Simulation summary

At the r²SCAN+rVV10 with HSE06 band edges level, Heusler Co2MnGe(111)/trigonal Pd3P2S8(0001) (remark: this method failed a lab check: a barrier's change between two metals on one substrate) shows an n-type Schottky barrier height of 1.02 eV and a p-type Schottky barrier height of 1.51 eV.
At the r²SCAN+rVV10 level, cubic MgAl2O4(110) covered by cubic RbH(110), lattice match 2 shows a work of separation of 0.943 J m⁻², a smallest cross-interface atomic separation of 1.68 Å and an interfacial dipole shift of -1.99 eV.
According to r²SCAN+rVV10, Fm-3m Au(110) on P4/nmm AcOBr(001), fit 2 has a smallest cross-interface atomic separation of 3.18 Å and an interfacial dipole shift of 0.310 eV.
At the r²SCAN+rVV10 level, pyrochlore La2Zr2O7(110) covered by orthorhombic YAlO3(001) shows a work of separation of 1.20 J m⁻², a smallest cross-interface atomic separation of 1.94 Å and an interfacial dipole shift of 0.379 eV.
According to r²SCAN with HSE06's edges, TiNbC2 (space group R-3m) has an electron injection barrier E_CBM − EF at the junction with GaN(10−10) (r2SCAN, HSE06-corrected band edges) of 1.28 eV and a hole Schottky barrier at the interface with GaN(10−10) from r2SCAN using HSE06 band edges of 1.92 eV.
According to r²SCAN, TiSi2 on an AlSb(110) substrate has an interfacial energy of 1.43 J m⁻².
According to r²SCAN with hybrid band edges, the Ca2Sc2O5/GaN heterojunction (remark: a learned potential made the glass) has a hole barrier height of 1.00 eV.
According to r²SCAN+rVV10, orthorhombic NaAlF4(010) covered by tetragonal AlInAs2(100) [zincblende (110)] has a work of separation of 0.195 J m⁻², a smallest cross-interface atomic separation of 3.16 Å and an interfacial dipole shift of 0.251 eV.
At the r²SCAN+rVV10 with HSE06 band edges level, Fm-3m Pd(111) on P42/mnm SnO2(101), fit 2 (remark: this method failed a lab check: a barrier's change between two metals on one substrate) shows an n-type Schottky barrier height of 0.438 eV and a p-type Schottky barrier height of 2.41 eV.
According to r²SCAN+rVV10 with HSE06 band edges, hexagonal Hf(10-10)/monoclinic Y2GeO5(20-1) (remark: this method failed a lab check: a barrier's change between two metals on one substrate) has an n-type Schottky barrier height of 1.18 eV and a p-type Schottky barrier height of 4.69 eV.
According to r²SCAN+rVV10, hexagonal BeO(10-10) covered by cubic ScS(100) (remark: this method failed a lab check: work of separation) has a work of separation of 0.523 J m⁻².
According to r²SCAN+rVV10, the TaFeSe3 homobilayer has a normal stiffness of 55.6 GPa/nm, a tangential stiffness of 20.1 GPa/nm and a spacing between the closest atomic planes of the two layers of 2.17 Å.